Simulation summary

r2SCAN+rVV10 run on O6Se2Sn [R3, no. 146] finished: energy spacing of the two uppermost valence bands = 0.56 eV
r2SCAN meta-GGA run on KGeH2F8 [P-1] finished: distance to the convex hull = 64 meV atom⁻¹, cohesive energy (E_coh) = 3.53 eV/atom, density ρ = 2.76 g/cm^3
r2SCAN+U run on MnO6TaZn2 [P1, no. 1] finished: average volume per atom = 10.7 Å³/atom
r2SCAN meta-GGA run on AuHf4Zn [P4/mmm, no. 123] finished: DOS at the Fermi level = 0.55 per eV per atom
r2SCAN meta-GGA run on Ba2In6Pd3 [P-62m, no. 189] finished: resistivity × MFP, worst axis = 25.7 ×10⁻¹⁶ Ω m²
r2SCAN+rVV10 run on K2GeTe5 [I4/mcm] finished: principal EFG component Vzz at the Ge site = -1.89 ×10²¹ V/m², ηQ(Ge) = 0.00, size of the Ge NMR quadrupolar coupling CQ = 8.98 MHz, highest Ge NQR frequency = 1.50 MHz
r2SCAN+rVV10 run on C6H12Br2N4NiO2 [P21/c, no. 14] finished: compression modulus = 16 GPa
r2SCAN meta-GGA run on CS5Sc6 [C2/m, no. 12] finished: volume-specific absorption cross-section σ_abs/V of a small sphere in H₂O (400–700 nm) = 22 μm²/μm³, volume-specific absorption cross-section σ_abs/V of a small sphere in H₂O (700–1350 nm) = 18 μm²/μm³
r2SCAN meta-GGA run on CsGdO8S2 [P-3, no. 147] finished: band-gap shift per unit pressure = 21.3 meV/GPa, theoretical ∂Eg/∂(ln V) = -0.29 eV, relative change in magnetic moment per unit volumetric strain, (dM/M)/(dV/V) = 0.00, bulk modulus = 13.6 GPa
r2SCAN+rVV10 run on C14H16CuF6N8O6S2 [P-1, no. 2] finished: distance to the convex hull = 304 meV atom⁻¹, cohesive energy (E_coh) = 4.58 eV/atom, density ρ = 1.93 g/cm^3
r2SCAN meta-GGA run on GaRu5Sc2Si2 [P4/mbm, no. 127] finished: free-carrier plasma frequency = 3.47 eV, square root of the mean-square Fermi velocity = 3.26 ×10⁵ m/s, ρ0 × λ = 15.0 ×10⁻¹⁶ Ω m², minimum unscreened plasma frequency = 2.58 eV, largest intraband plasma frequency = 4.78 eV, ρλ product along the best axis = 8.84 ×10⁻¹⁶ Ω m²
r2SCAN meta-GGA run on Cu8Pt3 [C2/m, no. 12] finished: unscreened plasma energy of the conduction electrons = 5.51 eV, lowest unscreened intraband plasma energy over electric-field directions = 5.00 eV, plasmonic quality factor −ε1/ε2 at 633 nm = 0.53, fraction of incident sunlight absorbed by an opaque specimen = 32 %, fraction of daylight transmitted by a 10-nm-thick film = 26 %, width of the hyperbolic frequency range = 0.00 eV